First-principles data

- CuAuSn6 (R-3): SevenNet-l3i5 (machine-learned potential) second-order elastic constant C44 4.77 GPa, Poisson's ratio ν_H in the Hill approximation 0.450, longitudinal sound speed in the polycrystalline material 2.654 km/s, v_t (polycrystal) 0.800 km/s, elastic-constant Debye temperature T_D 92.43 K
- Ag₂AlGaSe₄ (No. 82): PET-OMAD-S (machine-learned potential) second-order elastic constant C44 13.36 GPa, Poisson's ratio ν_H in the Hill approximation 0.388, longitudinal sound speed in the polycrystalline material 3.769 km/s, v_t (polycrystal) 1.610 km/s, elastic-constant Debye temperature T_D 187.4 K
- Be3HgS4 (P-43m), on the lattice of Be3HgSe4: DFT (PBEsol) second-order elastic constant C44 37.32 GPa, Poisson's ratio ν_H in the Hill approximation 0.179, longitudinal sound speed in the polycrystalline material 4.789 km/s, v_t (polycrystal) 2.994 km/s, elastic-constant Debye temperature T_D 364.4 K
- Ta₄Mo₂C₃ (No. 156): PET-OMat-S (machine-learned potential) second-order elastic constant C44 92.17 GPa, Poisson's ratio ν_H in the Hill approximation 0.297, longitudinal sound speed in the polycrystalline material 5.541 km/s, v_t (polycrystal) 2.979 km/s, elastic-constant Debye temperature T_D 415.9 K